First-principles data

| Crystal | Case | Method | Remark | Result |
|---|---|---|---|---|
| amorphous Si3N4 with 4.3 NH2 and 4.3 NH per nm² | reaction N-H* + Ru(PhEt)(Et-chd) → N-Ru(Et-chd)(PhEt·H)* (Ru(PhEt)(Et-chd) = (1-ethyl-1,4-cyclohexadiene)(ethylbenzene)ruthenium) at a full inhibitor layer of butanal (bound by butanal → C4H8O*; 0.9 per nm²), 1.16 nm² cell | optB88-vdW//r²SCAN+rVV10 | not checked against measurements; an unconfirmed saddle; its edge-sharing tetrahedra may be unusually reactive; one patch of a glass that a learned potential made; the slab has a lower form | E_TS − E(separated reactants) 0.72 eV; transition-state energy relative to the adsorbed state 2.02 eV; ΔE_TS = E_TS(with inhibitor) − E_TS(without inhibitor), best site on each surface 0.00 eV |
| bare Mo(110) | reaction [C4H9S]* + SiH2(NEt2)2 → NEt2* + [C4H9S]SiH2(NEt2) (SiH2(NEt2)2 = bis(diethylamino)silane) at a full inhibitor layer of butanethiol (bound by BuSH → C4H9S* + ½ H2; 5.9 per nm²), 1.54 nm² cell | rev-vdW-DF2//r²SCAN+rVV10 | not checked against measurements; a structure isn't fully relaxed; from a constrained structure, not a true saddle | E_TS − E(separated reactants) 7.01 eV; transition-state energy relative to the adsorbed state 7.47 eV |
| W(110) (clean surface) | reaction Si(nBu)(OH)3 → C4H11O3Si* + H* (by C-H scission; Si(nBu)(OH)3 = butyltrihydroxysilane), A = 1.13 nm² per cell | optB88-vdW//r²SCAN+rVV10 | r2SCAN+rVV10 missed its lab check on barriers; crowded by its periodic images | E_TS − E(separated reactants) -0.95 eV |
| OH-terminated amorphous HfO2 (6.7 OH nm⁻²) | reaction Hf(NMe2)4 → HfC8H24N4(H)* (in which the surface's O-H bond parts, with what it took from the surface in brackets; Hf(NMe2)4 = tetrakis(dimethylamido)hafnium) at a full inhibitor layer of bis(dimethylamino)dimethylsilane (bound by SiMe2(NMe2)2 + H* → SiC4H12N* + C2H7N; 1.7 per nm²), A = 1.19 nm² per cell | rev-vdW-DF2//r²SCAN+rVV10 | not checked against measurements; one patch of a glass that a learned potential made | E_TS − E(separated reactants) -0.06 eV; transition-state energy relative to the adsorbed state 0.69 eV; ΔE_TS = E_TS(with inhibitor) − E_TS(without inhibitor), best site on each surface 1.81 eV |